First-principles data

Task: estimate the r²SCAN+rVV10 result for a Ti atom (in C12H21O2Ti; bonded to 2 O and 5 C, and to O of the surface) of the adsorbed product of the step O-H* + Ti(C5Me5)(OMe)3 → O-Ti(C5Me5)(OMe)2* + MeOH on hydroxylated anatase TiO2(001), with 4.7 terminal OH per nm² (coverage 0.78 per nm²) (remark: the real surface's full reconstruction is left out; the product may have lower forms).
Answer: min. Ti-O bond distance 1.79 Å, Ti-O bond length (max) 1.85 Å, min. Ti-C bond distance 2.36 Å, Ti-C bond length (max) 2.38 Å, distance from adsorbate Ti to the bonded surface O atom 1.92 Å and z coordinate relative to the highest non-hydrogen atom of the slab without adsorbate 1.8 Å